Calculated properties

Q: What does dielectric-dependent r2SCAN hybrid on r2SCAN geometries give for H_i at the C-terminated core of the 90° Shockley partial in SiC (silicon carbide) [No. 216] (Burgers vector 1/6⟨112⟩, line along ⟨110⟩, glide plane (111), core structure: glide set, with the double-period reconstruction, one defect per 12.3 Å of line) (remark: the same calculation in r2SCAN missed its lab check in Si)?
A: The binding energy to the dislocation (positive if they attract, Fermi level at mid-gap, charge 0 at the core and +1 in the bulk) is 1.62 eV.

Q: What does r2SCAN molecular dynamics give for one impact of a neutral 5 eV H atom on restructured a-Si3N4 with NH2 and NH (incident along the normal, aimed at a point 0.1 Å from the highest Si atom, on a line that passes 0.60 Å from H 0.7 Å above the top and 0.66 Å from N at the top, slab at 0 K) (remark: one trajectory, not a mean; a learned potential made the glass)?
A: The greatest depth of the H (below the host's highest atom, negative above it) is 0.42 Å, the closest approach of the projectile to any H atom is 0.82 Å, the closest approach of the projectile to any N atom is 0.89 Å, the closest approach of the projectile to any Si atom is 1.69 Å, the greatest recoil energy of any of the slab's Si atoms is 0.11 eV and the greatest recoil energy of any of the slab's N atoms is 0.56 eV.

Q: What does ωB97M-V/SMD//B3LYP-D4 give for aqueous H2O2–F⁻ oxidation of the Si–H bond of Si(GeH3)3–H as a molecular model of SiGe (3 further explicit waters, etchant at 1 mol/L, its parts already together, an alternative to the lowest path found, multistep oxidation) (remark: this method missed its lab check)?
A: The Gibbs energy barrier at 25 °C (largest rise from the reactants or any minimum reached first) is 135.0 kJ/mol.

Task: estimate the r2SCAN with HSE06 band edges result for a Fe dopant on an Al site in InAl3As4 [No. 215] (an ordered alloy, with the pure elements as reservoirs) (remark: not checked against measurements).
Answer: formation energy with Fermi level in mid gap 1.95 eV and most stable charge with Fermi level in mid gap -1 e

Q: What does r2SCAN give for an extra Br atom in amorphous Ti37Al27C36 (in one cell, at the highest saddle of the easiest endless path, with nearby atoms Al 2.44, Al 2.53, Ti 2.55, Ti 2.56, Ti 2.86, Ti 3.25 Å away, without zero-point energy) (remark: not checked against measurements; the chain of hops may not join up in DFT; for H in metallic glasses such barriers are mostly above the measured ones; a learned potential made the glass)?
A: The activation energy of permeation (per atom, from Br2 gas) is 2.69 eV.

Q: What does HSE06 give for a complex of a substitutional Zn impurity and a substitutional Sn impurity in silicon-I (net spin 0 μB at charge 0 and 1 μB at charge -1)?
A: The mass-weighted displacement ΔQ between the charge states (0/-1) is 1.38 amu^½ Å and the largest displacement of an atom between the charge states (0/-1) is 0.07 Å.

Q: What does RPBE give for a lone Nb ad-atom on Ir(111) (remark: the same calculation in r2SCAN+rVV10 missed its lab check on metal adatoms)?
A: The adsorption energy from the free atom (negative if bound) is -6.581 eV.

Task: estimate the HSE06 (partly with r2SCAN force constants) + T-matrix and Boltzmann transport result for Si on O's site in β-Ga2O3 [C2/m] (threefold (two tetrahedral Ga neighbors) O site, neutral, Si relaxed off the site, averaged over directions) (remark: the same calculation in r2SCAN missed its lab check).
Answer: threshold defect concentration (lowering the lattice thermal conductivity at 300 K by 10%) 3.8e+19 cm⁻³ and threshold defect concentration (lowering the lattice thermal conductivity at 300 K by 50%) 7.1e+20 cm⁻³

Q: What does rev-vdW-DF2 give for an ordered monolayer of the phosphonic acid C11H25O4P (R-PO(OH)2 → RPO3H* + H*, R = 11-hydroxyundecyl, H* on a surface anion) on adsorbate-free rutile-type TiO2(110) (3.49 molecules per nm², 2 per cell) (remark: this kind of calculation missed its lab check; sensitive to the slab's thickness; protons moved, so the layer isn't quite the equation's product)?
A: The monolayer thickness (from the uncoated surface's top atom to the molecules', not counting H) is 11.1 Å.

Q: What does HSE06-D3(BJ)//r2SCAN+rVV10 give for the reaction O-SiH2(SiH3)* + H2O → O-SiH2(OH)* + SiH4 (co-reactant's ligand exchange; following O-H* + Si3H8 → O-SiH2(SiH3)* + SiH4; the grafted Si is bonded to one O of the surface) on α-cristobalite SiO2(101) with a single-silanol surface concentration of 4.9 × 10¹⁴ cm⁻² (1.63 nm² cell) (remark: r2SCAN+rVV10 missed its lab check on barriers)?
A: The activation barrier (from the adsorbed state) is 1.56 eV, the transition-state energy (relative to the separated reactants) is 0.84 eV and the reverse barrier (from the adsorbed products) is 2.39 eV.

Q: What does TASK give for interstitial H near the Si(001)/Al2O3 interface (3.7 Å into the Si from interface 1, the upper (001) face of Si against Al2O3, bonded to 2 Si at charge +1, bonded to 1 Si at charge -1) (remark: one site in one model; the same calculation in HSE06 missed its lab check)?
A: The transition level above valence band of Si (0/-1) is 0.74 eV.

Task: estimate the harmonic transition-state theory on rev-vdW-DF2 result for BH2OC(CF3)(CHC(CF3)(O))* → hfac* + BH2* on Ru(0001) (hfac: hexafluoroacetylacetonate) (remark: this method missed its lab check on barriers; a lower, chelated state may have been missed).
Answer: log10 of the forward rate constant in s⁻¹ (200 °C) 5.7, log10 of the forward rate constant in s⁻¹ (300 °C) 7.0 and log10 of the forward rate constant in s⁻¹ (400 °C) 7.9

Task: estimate the G0W0@ωB97X-D3(BJ)//ωB97X-D3(BJ) result for gaseous Ru(O2CH) (name: (formato)ruthenium) (remark: not checked against measurements).
Answer: binding energy of occupied level 13 (counted from the highest, with levels of like energy grouped) 29.6 eV and binding energy of occupied level 14 (counted from the highest, with levels of like energy grouped) 32.5 eV

Q: What does ωB97X-D3(BJ) give for the transition state of the gas-phase oxidative addition Ir(acac)(CO)2 + PH3 → IrH(acac)(PH2)(CO)2 (singlet path; acac: acetylacetonate)?
A: The magnitude of the imaginary frequency is 250 cm-1 and the total Hirshfeld charge on the first reactant's atoms is -0.01 e.

Q: What does transition-state theory with Eckart tunneling on ωB97M-V//ωB97X-D3(BJ) give for the gas-phase protolysis BBr3 + CH3CH2OH → BBr2OCH2CH3 + HBr (remark: this method missed its lab check on rates)?
A: The log10 of the rate constant in cm³ molecule⁻¹ s⁻¹ (100 °C, high-pressure limit) is -15.1, the log10 of the rate constant in cm³ molecule⁻¹ s⁻¹ (200 °C, high-pressure limit) is -15.1, the log10 of the rate constant in cm³ molecule⁻¹ s⁻¹ (300 °C, high-pressure limit) is -15.0 and the log10 of the rate constant in cm³ molecule⁻¹ s⁻¹ (400 °C, high-pressure limit) is -14.9.

Q: What does r2SCAN give for an O atom (bonded to 1 Ga and 3 Zn; to 2 Ga and 2 Zn without the defect; 4.00 Å from the defect) at an O vacancy with one H 3.9 Å away (charge -1; as H on metal; the missing O was bonded to 3 Ga; the metals nearest to the vacant site are Ga at 1.3 Å, Ga at 1.5 Å, Zn at 1.8 Å, Zn at 3.2 Å and Zn at 3.3 Å) in a-GaZnO (Ga:Zn = 1:1) (remark: such values missed their lab check; a learned potential made the glass; metals trap two of the electrons; the sign means little, as η is near 1)?
A: The quadrupole coupling C_Q of ¹⁷O is -2.56 MHz and the field-gradient asymmetry η is 0.98.